- VNbAs₂Te₂ [C2/c]: PET-OMat-S (machine-learned potential) shear modulus (VRH average) 59.24 GPa, Young's modulus E in the Hill approximation 142.6 GPa, highest Γ-point phonon frequency of the simulation cell 259.1 cm-1, NbAsTe–VAsTe mixing energy (Immm endmembers as reference) 13.68 meV per atom, VRH Poisson's ratio 0.204, v_L (polycrystal) 4.601 km/s
- Pd₃Pt₃Rh [R3̄]: SevenNet-0 (machine-learned potential) shear modulus (VRH average) 55.18 GPa, Young's modulus E in the Hill approximation 151.6 GPa, C11 308.1 GPa, C12 164.1 GPa, C13 136.0 GPa, C33 313.2 GPa
- NiRh₄Si₂ [R3̄m]: PET-OMat-S (machine-learned potential) shear modulus (VRH average) 83.92 GPa, Young's modulus E in the Hill approximation 221.8 GPa, C11 317.8 GPa, C12 174.9 GPa, C13 142.8 GPa, C33 312.9 GPa
- BiNa₄Rb₈As₃ [Imm2]: PBEsol shear modulus (VRH average) 8.16 GPa, Young's modulus E in the Hill approximation 20.47 GPa, highest Γ-point phonon frequency of the simulation cell 158.6 cm-1, Rb₂NaBi–Rb₂NaAs mixing energy (P63/mmc endmembers as reference) 7.070 meV per atom, VRH Poisson's ratio 0.254, v_L (polycrystal) 2.696 km/s
- ordered Hf₀.₇₅Ti₀.₂₅Au [Fmm2]: MACE-MPA-0 (machine-learned potential) shear modulus (VRH average) 22.50 GPa, Young's modulus E in the Hill approximation 63.77 GPa, highest Γ-point phonon frequency of the simulation cell 171.7 cm-1, VRH Poisson's ratio 0.417, v_L (polycrystal) 3.245 km/s, transverse sound velocity v_t of the polycrystalline aggregate 1.226 km/s
- AlAu₃Pd₄ [I4/mmm]: PET-OMat-S (machine-learned potential) shear modulus (VRH average) 37.15 GPa, Young's modulus E in the Hill approximation 103.0 GPa, C11 189.4 GPa, C12 110.5 GPa, C13 145.1 GPa, C33 178.9 GPa
- AgLiSc₂Se₄ [Ima2]: PET-OMat-S (machine-learned potential) shear modulus (VRH average) 25.96 GPa, Young's modulus E in the Hill approximation 67.27 GPa, highest Γ-point phonon frequency of the simulation cell 375.8 cm-1, ScAgSe₂–ScLiSe₂ mixing energy (P4̄21m endmembers as reference) -1.109 meV per atom, VRH Poisson's ratio 0.296, v_L (polycrystal) 4.236 km/s
- Ga₇Ni₅Sc [Imm2]: PBEsol shear modulus (VRH average) 70.29 GPa, Young's modulus E in the Hill approximation 181.2 GPa, VRH Poisson's ratio 0.289
- Fr3KCl4 [Cmmm]: PBEsol shear modulus (VRH average) 6.67 GPa, Young's modulus E in the Hill approximation 17.41 GPa, highest Γ-point phonon frequency of the simulation cell 149.9 cm-1, VRH Poisson's ratio 0.305, v_L (polycrystal) 2.332 km/s, transverse sound velocity v_t of the polycrystalline aggregate 1.236 km/s
- HgCd₃Se₂S₂ [Amm2]: PBEsol shear modulus (VRH average) 15.80 GPa, Young's modulus E in the Hill approximation 43.34 GPa, highest Γ-point phonon frequency of the simulation cell 268.1 cm-1, Cd₃HgS₄–Cd₃HgSe₄ mixing energy (Amm2 endmembers as reference) 5.742 meV per atom, VRH Poisson's ratio 0.372, v_L (polycrystal) 3.619 km/s
- SnZrScC [P6₃mc]: PET-OMat-S (machine-learned potential) shear modulus (VRH average) 67.49 GPa, Young's modulus E in the Hill approximation 166.5 GPa, C11 199.1 GPa, C12 60.99 GPa, C13 56.46 GPa, C33 192.7 GPa
- V₂NbB₆ [R3̄m]: SevenNet-l3i5 (machine-learned potential) shear modulus (VRH average) 149.7 GPa, Young's modulus E in the Hill approximation 384.1 GPa, highest Γ-point phonon frequency of the simulation cell 888.9 cm-1, VB₂–NbB₂ mixing energy (P6/mmm endmembers as reference) 36.17 meV per atom, VRH Poisson's ratio 0.283, v_L (polycrystal) 9.349 km/s
- IrRu₂O₆ [P3̄m1]: SevenNet-l3i5 (machine-learned potential) shear modulus (VRH average) 86.34 GPa, Young's modulus E in the Hill approximation 234.3 GPa, C11 393.4 GPa, C12 216.8 GPa, C13 225.0 GPa, C33 340.3 GPa
- Cu₆Co₈RuFe [Fmmm]: SevenNet-0 (machine-learned potential) shear modulus (VRH average) 42.52 GPa, Young's modulus E in the Hill approximation 118.2 GPa, highest Γ-point phonon frequency of the simulation cell 255.2 cm-1, RuCo₄Cu₃–FeCo₄Cu₃ mixing energy (Pmmm endmembers as reference) 2.084 meV per atom, VRH Poisson's ratio 0.390, v_L (polycrystal) 5.112 km/s
- Ca3Pd2 [P4/mbm]: MACE-MPA-0 (machine-learned potential) shear modulus (VRH average) 20.64 GPa, Young's modulus E in the Hill approximation 53.41 GPa, C11 68.16 GPa, C12 32.49 GPa, C13 33.23 GPa, C33 55.81 GPa
- Hg₆CdSeTe₂S₄ [Cm]: PBEsol shear modulus (VRH average) 14.16 GPa, Young's modulus E in the Hill approximation 38.84 GPa, highest Γ-point phonon frequency of the simulation cell 270.4 cm-1, CdHg₆SeTe₆–CdHg₆SeS₆ mixing energy (Imm2 endmembers as reference) 12.74 meV per atom, VRH Poisson's ratio 0.372, v_L (polycrystal) 3.039 km/s